Computed values

YNi6Ge6 in No. 162, neutral Ge vacancy (site 1 of 3), 39 atoms per supercell
functional: r²SCAN
average outward movement of the atoms coordinating the defect site: 0.068 Å
maximum host-atom displacement: 0.252 Å

BaSr5ZrO8 in No. 71
functional: GW (G0W0 from HSE06)
computed band-gap energy: 5.37 eV

Ta2NbMo5 in No. 139, (100) surface plane, 6.7 Å thin film
functional: r²SCAN
surface energy γ: 3.06 J/m²

ordered Sn2.5Si0.5N4 in No. 6
functional: PBEsol+D3(BJ)
electron band mass: 0.17 m_e

AlB2P2As in No. 5, (100) surface plane, 5.1 Å thin film
functional: DFT-LDA
conduction band minimum below the vacuum level: 4.98 eV

CaMnCl6 in No. 5, freestanding sheet, 1-layer
functional: HISS
total magnetic moment per atom: 0.38 μB per atom

Rb2MgZnF6 in No. 123, Ga-for-Zn substitution, 1 out of 4
functional: r²SCAN
a-axis lattice constant: 5.807 Å
unit cell dimension c: 4.100 Å
average distance from the dopant site to its 6 nearest neighbors: 2.132 Å
ΔV/V (per-atom volumes): 1.719 %

ordered CdS0.25Te0.75 in No. 215
functional: HSE
a-axis lattice constant: 6.393 Å
D_calc: 5.494 g cm⁻³
avg. NN distance rNN: 2.688 Å
mean nearest-neighbour (NN) distance of cadmium for a coordination number of 4: 2.771 Å

LaZrTaN3 in No. 11, neutral La vacancy, 24-atom supercell, referenced to the pure elements
functional: GGA-PBEsol
formation energy: 4.05 eV

rubidium indium diselenide (RbInSe2) in No. 12
functional: HSE
remark: doubtful
directionally averaged hole effective mass (harmonic mean): 0.542 m_e

RbNaTlBi, slab model of the (11-20) surface, slab thickness of about 11 Å, indexed in the ordered cell, Na atoms nearest the surface replaced with Li
functional: HSE
conduction band minimum below the vacuum level: 2.21 eV

WRuNiSi3 in R3m, (11-20) surface, 3.9 Å film
functional: r²SCAN
surface energy γ: 1.92 J/m²

Bi3PS3 in No. 11, neutral Bi antisite on the P site, 28-atom supercell, referenced to the pure elements
functional: DFT-LDA
remark: doubtful: it includes the strain energy of another functional's geometry
formation energy: 0.29 eV

Mg3Zr2 in R-3m
functional: HSE
E_f: 0.03 eV atom⁻¹

Ba4PtPdBr2 in No. 10, neutral Pd antisite on the Br site (site 2 of 2), 32-atom supercell, referenced to the pure elements
functional: r²SCAN
formation energy: 3.38 eV

ordered Ge0.125Si0.875 in No. 115, Sn-for-Ge substitution, 1 out of 4
functional: r²SCAN
a-axis lattice constant: 3.890 Å
unit cell dimension c: 10.98 Å
average distance from the dopant site to its 4 nearest neighbors: 2.528 Å
ΔV/V (per-atom volumes): 1.546 %

cadmium diphosphide (CdP2) in No. 33, Fe-for-Cd substitution, 12.5% Fe-doped
functional: DD-r2SCANH
computed largest Eg near the Fermi energy: 1.661 eV
computed gap between the highest occupied and lowest unoccupied levels: 1.661 eV
M_tot per cell: 4 μ_B
maximum local spin moment: 3.501 μ_B
measured: undoped CdP2 (phase not stated): band gap = 2.02 eV

PbFe2SnO6 in No. 31, (010) surface plane, 11.0 Å thin film
functional: HSE
remark: not the ground state; doubtful
ionisation energy: 5.47 eV

Ba3NiS4 in No. 167
functional: GGA-PBEsol
mean atomic volume: 27.3 A^3/atom

rhombohedral molybdenum diboride, Na-for-Mo substitution, 1 out of 8
functional: r²SCAN
energy of substitution: 3.42 eV

ScVCr2O6 in No. 146, neutral Sc vacancy, 40 atoms per supercell
functional: GGA-PBEsol
density of states within about 0.4 eV of the Fermi energy: 0.329 states/eV per atom
degree of spin polarisation around EF: -62.02 %
M_tot per cell: 19 μ_B
maximum local spin moment: 2.413 μ_B

Mg2LaAs2, slab model of the (10-11) surface, slab thickness of about 10 Å, indexed in the ordered cell, As atoms nearest the surface replaced with Sb
functional: HISS
computed band-gap energy: 0.00 eV

TiSiO4 in I41md
functional: LDA+U
remark: doubtful: the cell and its end members may not have kept one structure
formation energy referenced to the P42/mnm phases of TiO2 and SiO2: 78.15 meV per atom

Li4Mg4Bi3As in P-43m
functional: PBEsol+D3
mean atomic volume: 23.4 A^3/atom